[r²SCAN+rVV10//rev-vdW-DF2] reaction Al(CH3)3* → Al(CH3)2* + CH3* on Al/Rh-terminated RhAl(110) precovered with 7.9 CH3 per nm², in-plane cell area 1.01 nm² (remark: the same calculation in rev-vdW-DF2 missed its lab check on clean surfaces' barriers; the barrier may be too high, as the path starts above the reactants' lowest state): E_TS − E(separately adsorbed products) = 0.56 eV, E_TS relative to the gas-phase reactant = 0.46 eV
[r²SCAN+rVV10//rev-vdW-DF2] reaction MoHCp(CO)3* → MoH(CO)3* + (Cp)* on Mo(110) precovered with 9.1 CO per nm², in-plane cell area 1.75 nm² (remark: the same calculation in rev-vdW-DF2 missed its lab check on clean surfaces' barriers; only an estimate, as no saddle converged; the clean surface's value is doubtful): transition-state destabilization relative to the clean surface, both energies referenced to the gas (positive = less stable) = 4.20 eV
[RPBE//rev-vdW-DF2] Al(C2H5)I2* on Al/Cu-terminated η2-CuAl(001), Miller indices in the b < c < a setting (remark: the same calculation in rev-vdW-DF2 missed its lab check on binding energies): Gibbs free energy change on adsorption (harmonic) at 200 °C and 10 Pa = 0.13 eV, Gibbs free energy change on adsorption (harmonic) at 300 °C and 10 Pa = 0.41 eV, Gibbs free energy change on adsorption (harmonic) at 400 °C and 10 Pa = 0.68 eV
[ωB97X-D3(BJ)] bimolecular oxidative-addition reaction between CoCl2(g) and H2O(g) producing CoH(OH)Cl2(g) (remark: a species has a lower, rearranged form): interatomic distance of the former O–H bond in the product = 2.33 Å, O–H Mayer bond order in the product (broken bond) = 0.03, d(Co–O) of the new bond in the product = 1.70 Å, Co–O Mayer bond order in the product (new bond) = 1.17, d(Co–H) of the new bond in the product = 1.41 Å, Co–H Mayer bond order in the product (new bond) = 0.81